formula  space group  method  remark  energy relative to the R-3m structure [meV/atom]
SrIn  P63/mmc  DFT (LDA)  doubtful: it includes the strain energy of another functional's geometry  81.97
Na2O  #194  PBEsol+D3(BJ)  doubtful: it includes the strain energy of another functional's geometry  123.2